DFT results

When Ti₂CrIr in P4/mmm is calculated with WC, the near-Fermi-level density of states (DOS, window half-width ≈ 0.4 eV) is 0.829 states/eV per atom.
We ran DFT (PBEsol) on CsHg2TlTe4 in I222 and found that its formation energy per atom is -0.30 eV/atom.
We ran PET-OMat-S (machine-learned potential) on SrCu₄Ga₄ in I4/m and found that its V/N is 18.2 Å3/atom.
When Cu2ZnGeSe4 in Fmm2 is calculated with DFT (PBEsol), the R at 589 nm is 27.71 %, the refractive index at 589 nm is 3.062, the imaginary part of the refractive index at 589 nm is 0.666, the refractive index at 193 nm is 2.041 and the imaginary part of the refractive index at 193 nm is 2.186.
When the (100) surface of Cs2TeCl4Br2 in I4/mmm (11.3 Å film) is calculated with PET-OMAD-S (machine-learned potential), the E_surf is 0.07 J/m².
When a (111)-oriented L12 Pd₃Ag surface (11.3 Å film) is calculated with r2SCAN meta-GGA, the E_surf is 1.37 J/m².
We ran r2SCAN+D3(BJ)-ATM on Vac(Hg)× (site 4 of 4) in ordered Hg₀.₈₇₅Zn₀.₁₂₅Te in Amm2 (32-atom cell, from the pure elements) and found that its ΔEf is 1.44 eV.
We ran r2SCAN meta-GGA on PdAg2 in Pnma and found that its unit cell dimension a is 7.746 angstrom, its lattice constant b is 2.804 angstrom, its unit-cell parameter c is 9.187 angstrom, its crystal density is 10.72 g/cm³, its average distance from each atom to its closest neighbor is 2.771 angstrom and its minimum nearest-neighbour distance is 2.763 angstrom.
When a (110)-oriented V₃Mo surface in Cmcm (9.8 Å film) is calculated with DFT (PBEsol), the E_vac − EF is 4.14 eV.
When Ti₅PtZn₂ in I4/mmm is calculated with r2SCAN meta-GGA, the near-Fermi-level density of states (DOS, window half-width ≈ 0.2 eV) is 1.074 states/eV per atom.
When Te(Pb)× (site 2 of 4) in Pb₇SeTe₆ in I4/mmm (28-atom cell, from the pure elements) is calculated with vdW-DF2 (remark: doubtful: it includes the strain energy of another functional's geometry), the ΔEf is 1.43 eV.
When Ti₂Fe₂IrRhAl₂ in P4̄m2 is calculated with PBEsol+DMFT, the highest long-lived on-site d-electron moment in the paramagnetic (PM) phase is 0.078 Bohr magnetons and the max. d-shell μ_inst is 1.644 Bohr magnetons.
When a neutral Si vacancy (site 2 of 6) in SnSi6C in P3m1 (32-atom cell, from the pure elements) is calculated with DFT-LDA (remark: doubtful: it includes the strain energy of another functional's geometry), the ΔEf is 2.78 eV.
We ran HISS on Zr(Sc) (next to 1 Pd, 4 Rh and 3 Zn) in Sc₄Rh₂PdZn in R3̄m (1 in 16) and found that its near-Fermi-level density of states (DOS, window half-width ≈ 0.4 eV) is 0.423 states/eV per atom.
We ran DFT (PBEsol) on Mn(Ir) (next to 6 Gd and 3 In) in GdIrIn in P31m (1 in 9) and found that its unit cell dimension a is 7.443 angstrom, its unit-cell parameter c is 3.957 angstrom, its doped-site bond distance d_avg, averaged over the 9 nearest neighbours is 2.984 angstrom and its volume change per atom is 0.590 %.
When ordered Mg₀.₂Zn₀.₈ in C2/m is calculated with DFT (PBEsol) (remark: doubtful), the near-Fermi-level density of states (DOS, window half-width ≈ 0.4 eV) is 0.303 states/eV per atom.
When Zrᵢ× in ZrP in R3m (28-atom cell) is calculated with SCAN, the near-Fermi-level density of states (DOS, window half-width ≈ 0.4 eV) is 0.334 states/eV per atom.
We ran HSE06 hybrid DFT on a (101)-oriented BaAlGeF surface in P4/nmm (7.7 Å film) and found that its ionization energy is 2.32 eV.
We ran HSE06 hybrid DFT on a (110)-oriented Zr₅NiZn₄ surface in P4/mmm (9.2 Å film) (remark: doubtful: it includes the strain energy of another functional's geometry) and found that its E_surf is 1.75 J/m².
When WMoIrRh in Pmmm is calculated with r2SCAN meta-GGA, the unit cell dimension a is 3.876 angstrom, the lattice constant b is 3.887 angstrom and the unit-cell parameter c is 3.899 angstrom.
We ran optB86b-vdW on Ra₂SrPtO₆ in Fm3̄m and found that its near-Fermi-level density of states (DOS, window half-width ≈ 0.4 eV) is 0.666 states/eV per atom.
We ran DFT (PBEsol) on ordered Hf₀.₂₅Zr₀.₇₅PdCuIn in P4̄3m and found that its formation energy per atom is -0.50 eV/atom.
When Sn(C) (next to 1 Si and 3 W) in WSi₂C₃ in P3m1 (8.33% Sn) is calculated with WC (remark: doubtful: the cells may differ in a second way, such as a distortion that only some of them made, so their differences needn't come from the stated change), the near-Fermi-level density of states (DOS, window half-width ≈ 0.4 eV) is 0.251 states/eV per atom.
We ran r2SCAN meta-GGA on Rb6Te5Se in P31m and found that its calculated VBM–CBM gap is 0.74 eV.
We ran r2SCAN+rVV10 on the (11-20) surface of Zr2NiP2 in P63/mmc (7.5 Å film) and found that its near-Fermi-level density of states (DOS, window half-width ≈ 0.2 eV) is 0.611 states/eV per atom.
When a (110)-oriented V₃SiC surface in Cmcm (8.6 Å film) is calculated with HISS, the near-Fermi-level density of states (DOS, window half-width ≈ 0.2 eV) is 0.433 states/eV per atom.
When Hf(Nb) in ordered Ta₀.₈Nb₀.₂W in P4/mmm (1 in 4) is calculated with r2SCAN+SOC, the substitutional energy is 0.66 eV.
When Fᵢ× in ordered Mg₀.₂₅Cd₀.₇₅Se₀.₂₅Te₀.₇₅ in P3m1 (32-atom cell) is calculated with r2SCAN meta-GGA, the maximum displacement of a host atom from its unrelaxed position is 0.684 angstrom.
We ran DFT (PBEsol) on La₂PtPd₂ in Immm (remark: without LO-TO splitting) and found that its highest optical phonon frequency at Γ is 177 cm^-1.
When a (112̄0)-oriented KScS₂ surface in R3̄m (3.8 Å film) is calculated with HSE06 hybrid DFT, the average distance from each atom to its closest neighbor is 2.636 angstrom, the extent of the slab's atomic coordinates along the surface normal is 2.454 angstrom and the minimum nearest-neighbour distance is 2.438 angstrom.
When Ti₄TaGe₃ in C2/c is calculated with SG4, the near-Fermi-level density of states (DOS, window half-width ≈ 0.4 eV) is 0.857 states/eV per atom.
When a neutral S vacancy (site 1 of 10) in Nb4MoS10 in R3m (45-atom cell) is calculated with rVV10, the near-Fermi-level density of states (DOS, window half-width ≈ 0.4 eV) is 0.571 states/eV per atom.